First-principles data

1. gaseous tris(tert-butyl)gallium (Ga(tBu)3), Ga atom (bonded to 3 C), isolated molecule: HSE06 ΔSCF on r²SCAN+rVV10 geometries (remark: its lab check passed, but lacked some of these elements) Ga 2p3/2 binding energy minus that of Ga bonded to 3 C in gaseous trimethylgallium -0.67 eV
2. amorphous multicomponent oxide with In, Ga and Zn cations in a mole ratio of 5:1:6, O atom (bonded to 1 In and 3 Zn at 1.97 to 2.13 Å), defect-free, melt-quenched sample 4: HSE06 on r²SCAN geometries (remark: such values missed their lab check; a learned potential made the glass) oxygen-17 quadrupolar coupling C_Q 3.11 MHz
3. TaSi2 in P6222, slip by 1/3[2-1-10] on (01-10), between atomic planes 0.66 Å apart: r²SCAN modulus of the Burgers vector for this slip 4.776 Å
4. elementary reaction CH3NH* → CH3* + NH* on the Sc–Si termination of ScSi(010) (indices for a cell with c < a < b): RPBE//rev-vdW-DF2 activation energy from the adsorbed reactant 1.94 eV
5. amorphous SiO2 with 4.1 OH per nm², reaction O-H* + Ru(dmbd)(CO)3 → O-Ru(CO)3(dmbd·H)* (Ru(dmbd)(CO)3 = tricarbonyl(2,3-dimethylbutadiene)ruthenium) at a full inhibitor layer of bis(dimethylamino)dimethylsilane (bound by SiMe2(NMe2)2 + H* → SiC4H12N* + C2H7N; 2.1 per nm²), less one molecule per cell,, 1.45 nm² cell: ωB97M-V//r²SCAN+rVV10 (remark: not checked against measurements; one patch of a glass that a learned potential made; the reference layer relaxed to a lower form; the slab has a lower form) ETS − E(separated reactants) 1.37 eV, ETS − EIS, with the adsorbed state as initial state (IS) 2.13 eV, E(adsorbed products) − E(separated reactants) -0.43 eV
6. wurtzite polymorph of AlN with P substituting for 8.33 of every 100 anions, variable-cell relaxation to zero stress, Al48P4N44 supercell: r²SCAN+rVV10 effective coordination number (ECN) of Al 3.8, mean Al bond length 1.909 Å, effective coordination number (ECN) of N 4.0, mean N bond length 1.903 Å, effective coordination number (ECN) of P 4.2, mean P bond length 2.261 Å
7. dissociative electron attachment to gas-phase TiF2Cl2 yielding TiF2Cl⁻ + Cl: B2GP-PLYP-D3(BJ)//ωB97X-D3(BJ) (remark: not checked against measurements; a ground state's spin is unsure) thermochemical onset at 0 K 2.62 eV
8. Ir(111) (clean surface), C atom (bonded to H, 2 C and Pt) of intact adsorbed Pt(MeCp)Me3, coverage = 0.98/nm2: PBEsol ΔSCF on r²SCAN+rVV10 geometries (remark: not checked against measurements) core-level C 1s binding-energy shift (relative to C bonded to H, 2 C and Pt in gaseous Pt(MeCp)Me3, 1.43, 1.43 and 2.33 Å from its heavy neighbours, after adding the adsorbate-free surface's work function) -0.36 eV
9. reaction 3 Al(CH3CH(CH2)CH3)3(g) + Cu(P(CH3)3)(acac)(g) → CuAl2(s) + Al(CH3CH(CH2)CH3)2(acac)(g) + 7 CH3C(CH2)CH3(g) + P(CH3)3(g) + 7/2 H2(g), acac: acetylacetonate: rev-vdW-DF2 (remark: this method missed its lab check, putting depositions too far uphill) ZPE-uncorrected reaction energy (electronic energies only) 2.03 eV, reaction free energy ΔG(T = 200 °C, pi = 1 bar for each gas) -4.77 eV, reaction free energy ΔG(T = 300 °C, pi = 1 bar for each gas) -5.97 eV, reaction free energy ΔG(T = 400 °C, pi = 1 bar for each gas) -7.17 eV
10. Mo(110) (clean surface), C atom (in C2H6In; bonded to 3 H and In, and to Mo of the surface) of the adsorbed product of the step InMe3 → InMe2* + Me*, coverage = 0.89/nm2: RPBE ΔSCF on r²SCAN+rVV10 geometries (remark: its lab check passed, but had no case like this; the product may have lower forms) C 1s binding energy (referenced to the Fermi level, calibrated to one measured line) 283.32 eV
11. an isolated pair of neutral Sc and Lu atoms, lowest electronic state found, head-on collision, by centre-of-mass energy: scalar-relativistic ωB97M-V (remark: not checked against measurements) distance of closest approach at 1000 eV 0.607 Å, distance of closest approach at 3000 eV 0.4343 Å
12. gaseous GaFI2, name: fluorodiiodogallium: r²SCAN-D4//ωB97X-D3(BJ) (remark: not checked against measurements) IP_ad 9.71 eV, AEA 2.14 eV
13. elementary step MoO(NH3)Cl* → MoOCl* + NH3* on the Mo/N termination of β-Mo2N(001): rev-vdW-DF2 (remark: this method puts whole depositions too far uphill; the program warned about an electronic state) reaction energy for separately adsorbed reactants and products -0.20 eV
14. Si(100)-(2×1), with one OH and one H on each dimer, and every OH on the same side of the row, band of the Si-O stretch of OH bonded to Si (2 modes per cell) at the reacting site before the step O-H* + HfCl4 → O-HfCl3* + HCl, 1.2 nm² cell: GGA-PBEsol mean harmonic wavenumber weighted by IR intensity 797 cm^-1
15. amorphous multicomponent oxide with In, Ga and Zn cations in a mole ratio of 1:1:4, O atom (bonded to 2 In and 1 Zn at 1.93 to 2.16 Å), defect-free, melt-quenched sample 1: HSE06 on r²SCAN geometries (remark: such values missed their lab check; a learned potential made the glass) oxygen-17 quadrupolar coupling C_Q 3.18 MHz
16. tetragonal (P42/nmc) Hf0.5Zr0.5O2 with uncompensated vacancies on 3.12% of the O sites, clamped to the polar phase's (001) plane at 0% biaxial strain, in its own lowest orientation, one quasi-random Hf16Zr16O62 cell: DFT-LDA (remark: the same calculation in r2SCAN+rVV10 missed its lab check) average clamped static dielectric constant 56.4, out-of-plane static permittivity at fixed strain, fourfold axis in plane 76.0, minimum principal static dielectric constant (clamped, constant strain) 19.1, median principal value of the static relative permittivity tensor, constant strain 73.2, highest principal static k value at fixed strain 77.0